electron-impact fragmentation of SeH(CF₃) gas into the anion SeH⁻ and the cation CF₃⁺ by ωB97M-V//ωB97X-D3(BJ) (remark: not checked against measurements) -> thermodynamic threshold energy at 0 K 9.58 eV
monoclinic HfO₂, Co interstitial defect, charge +2, spin 1/2, about Ci symmetry, nucleus: Hf with 7 O at 2.05 to 2.23 Å and 1 Co at 2.53 Å, 2.53 Å from the atom with the most spin, mean of 2 alike by DD-PBE0 on HSE06 geometries -> spin density integrated over the atom's Voronoi cell -0.004 electrons
dissociation of adsorbed SiHOC(CH₃)(CHC(CH₃)(O)) into acac* and SiH* on Ni(111), acac: acetylacetonate by harmonic transition-state theory on rev-vdW-DF2 (remark: this method missed its lab check on barriers) -> 200 °C forward rate constant, log10(k/s⁻¹) 5.1, 300 °C forward rate constant, log10(k/s⁻¹) 6.5, 400 °C forward rate constant, log10(k/s⁻¹) 7.5, 300 °C reverse rate constant per site at unit coverages, log10(k/s⁻¹) 9.8
Co–ligand bond breaking in Co(CH₃N(CH₃)CH₂CHN(CH₃)CH₃)Cl₂* to produce CoCl₂* + CH₃N(CH₃)CH₂CHN(CH₃)CH₃* on the Al/Co-terminated CoAl(110) slab by harmonic transition-state theory on RPBE//rev-vdW-DF2 (remark: may include the slab's own magnetism; the barrier may be far too high, as the path may not begin at the reactant's lowest pose) -> 200 °C forward rate constant, log10(k/s⁻¹) -1.0, 300 °C forward rate constant, log10(k/s⁻¹) 1.3, 400 °C forward rate constant, log10(k/s⁻¹) 2.9, 300 °C reverse rate constant per site at unit coverages, log10(k/s⁻¹) 2.3
aqueous conversion of [Co(C2H5O7P2)(H2O)4]⁻ (octahedral, quartet, ligand bound by 2 phosphoryl O, protonated at alcohol O and phosphoryl O) to [Co(C2H5O7P2)(H2O)3]⁻ (trigonal bipyramidal, quartet, ligand bound by 2 phosphoryl O, protonated at alcohol O and phosphoryl O), balanced by liquid water; ligand, in any protonation state: 1-hydroxyethane-1,1-diphosphonate by ωB97M-V/SMD//B3LYP-D4 with no outer waters (remark: not checked against measurements) -> standard Gibbs free energy change at 25 °C 9.9 kJ/mol
gas-phase dissociative ionization e⁻ + BMe2(OAc) → BMe2⁺ + OAc + 2 e⁻ by r2SCAN-D4//ωB97X-D3(BJ) (remark: not checked against measurements) -> thermodynamic threshold energy at 0 K 11.33 eV
reaction Rh(acac)(CO)2* → Rh(acac)(CO)* + CO* on Rh(111) precovered with 6.4 CH3 per nm², 1.57 nm² cell, acac: acetylacetonate by harmonic transition-state theory on rev-vdW-DF2 (remark: this method missed its lab check on clean surfaces' barriers; may be too fast, as any rise to the separated fragments isn't counted) -> 200 °C forward rate constant, log10(k/s⁻¹) 11.0, 300 °C forward rate constant, log10(k/s⁻¹) 11.3, 400 °C forward rate constant, log10(k/s⁻¹) 11.6, log10(sr) at 300 °C, with sr the reactive sticking coefficient without blocking by the layer 0.0
alpha-Al2O3 (space group R-3c), P on O's site, charge -1, no free-carrier scattering, 1e20 defects/cm³, averaged over directions by HSE06 (partly with r2SCAN force constants) + T-matrix and Boltzmann transport (remark: the same calculation in r2SCAN missed its lab check on dopants that give free carriers; the defect's scattering is probably a little low) -> κ_lat at 300 K with the defect modeled as a pure force-constant perturbation 28.1 W/mK